DFT results

Formula & Symmetry & System & Functional & Work function [eV] \\
\hline
SrCaGe & Pnma & (100) surface plane, 8.2-Å-thick slab & DFT (PBE) & 2.31 \\
ScN & - & (110) film, about 10 Å thick, with Ti for the outermost Sc & DFT-LDA & 3.96 \\